First-principles data

Li₄AgCl₅ (space group R-3m, no. 166)
functional: HSE06
cell volume per atom: 17.9 Å^3/atom

InMnGaF₆ (space group P312, no. 149), biaxially strained by +3% in the (0001) plane
functional: AM05
cell volume per atom: 17.2 Å^3/atom

SrMg4Sc (space group F-43m), +2.4% uniaxial strain along [110]
functional: PBEsol
density of states within about 0.2 eV of the Fermi energy: 0.889 states/eV per atom
elastic strain energy: 2.689 meV atom⁻¹
tension-positive uniaxial stress: 1.249 GPa

Ba₂NH (barium hydride nitride) (space group P-3m1, no. 164)
functional: r²SCAN
E_f: -0.68 eV/atom

B₂Al₄P₃As₃ (space group P3m1, no. 156)
functional: r²SCAN+D4
remark: doubtful
ε(0): 10.4

ordered Pb₂PI₀.₅Br₀.₅ (space group P2/m, no. 10)
functional: PBEsol
bulk modulus B: 44 GPa

Pd2Au2Zn (space group I4/mmm)
functional: optB88-vdW
density of states within about 0.2 eV of the Fermi energy: 0.269 states/eV per atom

GaAl₂BSb₄ (space group R3m, no. 160)
functional: PBEsol
elastic-constant Debye temperature TD: 286.5 K

B19 CdAu (space group Pmma, no. 51), using the ZrAu cell parameters
functional: r²SCAN+SOC
density of states within about 0.2 eV of the Fermi energy: 0.301 states/eV per atom
average vF: 11.90 10⁵ m/s

MgZnGeS₄ (space group I-4, no. 82), uniaxial [110] strain of +2.4%, laterally clamped
functional: r²SCAN
elastic strain energy: 3.232 meV atom⁻¹
tension-positive uniaxial stress: 1.945 GPa

MgTa2S6 (space group C2/m)
functional: PBEsol
ε(0): 16.7

AgNiP (space group I4/mmm, no. 139)
functional: PET-OMat-S (machine-learned potential)
lowest zone-center optical phonon frequency (negative if imaginary): 56.97 cm^-1

Ga4Sn (space group C2/m)
functional: PBEsol
density of states within about 0.2 eV of the Fermi energy: 0.353 states/eV per atom
Drude ħω_p (rms average over x, y and z): 7.689 eV
direction-averaged ρλ: 10.08 10⁻¹⁶ Ω m²

SmIr₂Sn₂ (space group I4/mmm, no. 139)
functional: LDA+U
magnetic moment per atom: 1.21 μ_B/atom

HfCo2Cu (space group P4/mmm)
functional: PET-OMat-S (machine-learned potential)
lowest zone-center optical phonon frequency (negative if imaginary): 136.9 cm^-1

Rb2CaThS4 (space group P2/m)
functional: PBEsol
theoretical band-gap energy: 2.24 eV

Ba₂HgIn (space group Fm-3m, no. 225)
functional: r²SCAN
remark: without LO-TO splitting
top zone-centre optical mode: 85 cm^-1

Ta₂AuAl (space group I4/mmm, no. 139)
functional: LDA
E_f: -0.27 eV/atom

CaLaPdAu (space group F-43m)
functional: HSE06
density of states within about 0.2 eV of the Fermi energy: 0.509 states/eV per atom
average vF: 6.332 10⁵ m/s
Hill shear modulus: 22.95 GPa
E_VRH: 61.39 GPa
C11: 96.93 GPa
C12: 45.85 GPa

SrCaAlNbO₆ (space group F-43m, no. 216)
functional: vdW-DF-cx
cell volume per atom: 11.6 Å^3/atom

Na₂GeN₂ (space group I4/mmm, no. 139)
functional: LDA
remark: doubtful
direction-averaged hole mass mh (harmonic mean): 1.793 m_0

ordered In₀.₄Al₀.₆P (space group I-4m2, no. 119), P = 1 GPa
functional: r²SCAN
remark: without LO-TO splitting
top zone-centre optical mode: 457 cm^-1

ordered Mg₀.₂₅Hg₀.₅Zn₀.₂₅Te (space group P-4m2, no. 115)
functional: r²SCAN
E_f: -0.49 eV/atom

HgI (dimercury diiodide) (space group Cmme, no. 67)
functional: rVV10
lowest zone-center optical phonon frequency (negative if imaginary): -56.99 cm^-1